Simulation summary

With HSE, we obtain for a pair made of cadmium substituting for gallium and zinc substituting for gallium in wurtzite GaN [#186] (charge 0, spin 1, about C1 symmetry, nucleus: Cd with 4 N at 2.12 to 2.23 Å, part of the defect, 2.17 Å from the atom with the most spin) (remark: the isotropic part lacks core polarization) a smallest-magnitude eigenvalue of the ¹¹¹Cd hyperfine tensor A of 363 MHz, a ¹¹¹Cd principal hyperfine coupling of intermediate magnitude of 391 MHz and a largest-magnitude eigenvalue of the ¹¹¹Cd hyperfine tensor A of 437 MHz.